Relaxed structures from a DFT study of a C dangling bond (backed by three Si) near the interface of nitrided SiO2 on the polar faces of 4H-SiC

They can include metastable forms and reference structures, such as a clean host or a free molecule. Learned potentials proposed many of the starting structures, and made any amorphous part.

A reaction's end (C83H5N13O62Si122), relaxed in HSE06:
285
Lattice="11.0972 0 0 -0.4268 11.089 0 -0.4669 -0.38 26.8402" pbc="T T T"
C 7.979 0.695 0.57
C 2.024 2.064 0.73
C 3.291 7.304 0.739
C 0.202 7.929 0.701
C 10.119 2.928 0.837
C 6.32 6.515 0.775
N 8.363 8.781 0.92
N 5.396 9.562 0.907
N 10.536 10.964 0.927
N 4.995 1.375 0.959
N 7.082 3.606 1.006
N 4.176 4.286 1.007
C 1.175 5.055 0.976
N 2.44 10.245 0.972
N 9.232 5.82 1.051
Si 9.719 1.125 1.341
Si 5.021 7.855 1.338
Si 10.038 9.278 1.316
Si 7.094 10.004 1.287
Si 1.569 0.323 1.383
Si 6.672 1.899 1.379
Si 3.748 2.588 1.395
Si 8.031 7.072 1.434
Si 1.982 8.549 1.367
Si 4.129 10.755 1.396
Si 0.749 3.321 1.478
Si 8.763 4.131 1.466
Si 5.828 4.777 1.466
Si 2.927 5.518 1.468
Si -0.185 6.249 1.525
C 9.673 1.128 3.241
C 4.986 7.773 3.24
C 10.116 9.234 3.231
C 7.119 10.027 3.213
C 1.568 0.377 3.272
C 6.7 1.853 3.268
C 3.701 2.59 3.287
C 0.733 3.322 3.337
C 8.82 4.084 3.33
C 5.844 4.828 3.33
C 2.872 5.566 3.331
C 7.964 7.056 3.307
C 1.981 8.495 3.259
C 4.131 10.732 3.279
C -0.139 6.292 3.367
Si 6.266 0.138 3.902
Si 3.275 0.868 3.915
Si 0.288 1.597 3.916
Si 8.396 2.348 3.914
Si 5.416 3.088 3.921
Si 2.443 3.827 3.941
Si 7.545 5.327 3.947
Si 4.574 6.062 3.937
Si 1.577 6.787 3.939
Si 9.673 7.54 3.937
Si 6.689 8.298 3.891
Si 3.698 9.005 3.893
Si 0.71 9.737 3.895
Si 8.828 10.482 3.868
Si 10.535 4.557 3.953
C 6.265 0.137 5.8
C 3.279 0.873 5.806
C 0.289 1.603 5.802
C 8.402 2.349 5.804
C 5.422 3.093 5.807
C 2.438 3.834 5.82
C 10.538 4.567 5.827
C 7.547 5.324 5.824
C 4.571 6.063 5.818
C 1.577 6.791 5.823
C 9.674 7.539 5.818
C 6.685 8.283 5.794
C 3.699 9.004 5.795
C 0.715 9.735 5.791
C 8.825 10.478 5.772
Si 1.571 0.368 6.415
Si 9.678 1.107 6.41
Si 6.696 1.859 6.431
Si 3.718 2.6 6.427
Si 0.725 3.333 6.426
Si 8.822 4.083 6.423
Si 5.842 4.823 6.438
Si 2.866 5.563 6.433
Si -0.14 6.304 6.427
Si 7.967 7.05 6.437
Si 4.984 7.785 6.435
Si 1.997 8.514 6.439
Si 10.106 9.259 6.428
Si 7.118 9.999 6.422
Si 4.13 10.729 6.428
C 1.575 0.366 8.291
C 9.679 1.105 8.286
C 6.696 1.864 8.319
C 3.724 2.605 8.302
C 0.726 3.338 8.304
C 8.816 4.09 8.293
C 5.838 4.822 8.324
C 2.869 5.564 8.308
C -0.144 6.311 8.3
C 7.97 7.046 8.326
C 4.982 7.779 8.323
C 1.995 8.513 8.334
C 10.109 9.263 8.318
C 7.117 9.997 8.313
C 4.13 10.729 8.322
Si -0.126 -0.103 8.944
Si 7.976 0.631 8.944
Si 4.988 1.368 8.948
Si 2.026 2.08 8.896
Si 10.082 2.839 8.875
Si 7.121 3.594 8.947
Si 1.154 5.098 8.899
Si 9.258 5.806 8.943
Si 8.402 8.775 8.949
Si 4.135 4.329 8.959
Si 6.262 6.548 8.955
Si 3.278 7.281 8.966
Si 0.282 8.024 8.961
Si 5.41 9.497 8.956
Si 2.42 10.238 8.964
C 10.075 2.839 10.721
C -0.118 -0.092 10.845
C 7.978 0.637 10.838
C 4.983 1.371 10.84
C 2.037 2.071 10.754
C 7.129 3.602 10.838
C 1.156 5.112 10.758
C 9.262 5.804 10.841
C 6.265 6.548 10.847
C 8.404 8.784 10.838
C 4.138 4.332 10.864
C 3.27 7.273 10.869
C 0.269 8.021 10.865
C 5.404 9.487 10.852
C 2.414 10.234 10.871
Si 0.723 3.339 11.148
Si 9.7 1.148 11.441
Si 6.69 1.877 11.445
Si 8.857 4.068 11.444
Si 7.981 7.052 11.44
Si 1.581 0.4 11.507
Si 3.695 2.605 11.468
Si 5.856 4.826 11.486
Si 2.835 5.544 11.496
Si -0.13 6.28 11.494
Si 4.977 7.754 11.498
Si 1.975 8.5 11.488
Si 10.108 9.286 11.477
Si 7.109 10.004 11.458
Si 4.131 10.731 11.464
C 0.725 3.335 12.871
C 9.719 1.177 13.336
C 6.675 1.891 13.312
C 7.99 7.065 13.302
C 7.099 10.015 13.341
C 3.678 2.619 13.374
C 8.895 4.055 13.361
C 5.897 4.837 13.399
C 2.815 5.507 13.431
C -0.137 6.258 13.445
C 4.959 7.725 13.417
C 1.959 8.492 13.368
C 10.102 9.319 13.382
C 4.128 10.719 13.351
C 1.583 0.425 13.49
Si 6.245 0.167 13.945
Si 0.349 1.846 13.893
Si 8.398 2.363 13.926
Si 2.201 3.741 13.886
Si -0.381 4.388 13.899
Si 7.657 5.339 13.925
Si 3.675 8.989 13.923
Si 8.793 10.56 13.941
Si 3.326 0.895 14.005
Si 5.412 3.133 13.993
Si 9.669 7.591 13.954
Si 6.69 8.27 13.97
Si 4.543 5.965 14.059
Si 1.559 6.742 14.079
Si 0.708 9.752 14.06
C 0.725 3.304 15.183
H 6.704 8.265 15.45
O 7.954 5.468 15.536
O 3.479 8.955 15.543
O 3.632 0.975 15.627
O 8.38 2.194 15.563
O 8.541 10.742 15.574
N 6.291 0.418 15.686
O 4.539 5.675 15.698
N 9.496 7.794 15.664
N 5.365 3.109 15.754
N 0.727 9.443 15.801
N 1.63 6.816 15.854
Si 7.913 0.757 16.184
Si 5.047 1.471 16.29
H 0.71 3.275 16.271
Si 2.122 8.461 16.276
Si 8.986 6.337 16.426
Si 5.013 4.5 16.737
O 10.359 5.462 16.681
Si -0.624 8.794 16.685
Si 0.606 6.277 17.159
O 6.131 5.185 17.7
O 0.022 7.7 17.707
O 7.917 0.86 17.762
O 8.226 6.78 17.75
O 2.575 8.487 17.801
O 9.791 9.721 17.817
O 4.892 1.515 17.904
O 3.941 3.939 17.857
Si 6.883 6.349 18.523
O 1.155 5.688 18.586
O 5.968 7.673 18.704
O 0.286 0.681 18.832
Si 4.011 2.591 18.766
O 2.518 2.025 18.989
Si 10.027 10.491 19.212
Si 7.635 0.373 19.262
Si 2.467 8.899 19.34
O 6.037 10.338 19.315
O 2.089 10.468 19.393
Si 1.721 0.776 19.584
Si 5.536 8.842 19.739
O 9.008 -0.264 19.774
O 7.445 5.792 19.924
Si 0.663 6.433 19.982
O 1.411 7.89 20.047
O 3.944 8.788 19.967
O 7.453 1.726 20.119
O 10.126 6.243 20.08
O 4.661 2.766 20.226
O -0.365 9.841 20.556
Si 8.82 5.509 20.729
O 8.974 3.882 20.827
O 6.205 8.463 21.15
O 1.399 0.9 21.179
Si 7.979 2.694 21.315
O 1.17 5.748 21.349
Si 5.216 2.558 21.726
Si 0.217 10.694 21.829
O 6.611 3.364 21.876
O 5.544 1.017 22.132
O 8.588 6.093 22.209
O 7.632 10.394 22.171
O 8.697 1.817 22.475
Si 6.625 9.188 22.511
O 10.542 0.023 22.801
O 4.131 3.008 22.805
O 1.288 9.934 22.778
Si 1.327 5.741 22.943
Si 8.987 0.313 23.009
O 1.972 4.291 23.203
O 5.356 9.796 23.296
O 7.355 8.119 23.426
Si 5.322 0.229 23.53
Si 7.762 6.574 23.488
O 2.326 6.88 23.498
O 6.443 5.663 23.708
O -0.053 5.987 23.747
O 3.753 0.24 23.824
Si 3.225 3.632 23.96
Si 2.068 10.384 24.13
O 8.62 0.014 24.574
O 4.611 7.309 24.621
O 4.176 4.694 24.733
O 6.146 0.865 24.792
Si 5.297 5.853 24.82
O 8.695 6.535 24.786
Si 3.026 7.545 24.782
O 2.612 9.08 24.884
O 2.615 2.563 25.017
O 1.55 0.148 25.119
Si 10.164 6.014 25.105
O -0.056 2.157 25.239
H 1.4 4.6 25.246
O 8.273 2.353 25.379
Si 7.602 0.855 25.529
O 9.964 4.454 25.525
H 1.787 5.158 25.537
Si 1.434 1.663 25.682
Si 9.73 2.893 25.863
O -0.262 7.098 26.15
O 6.068 5.875 26.233
O 2.613 6.798 26.165
H 0.684 4.668 26.739
